According to r2SCAN, BaZrNb2O8 in P-3m1 has a volume of 18.2 Å³/atom.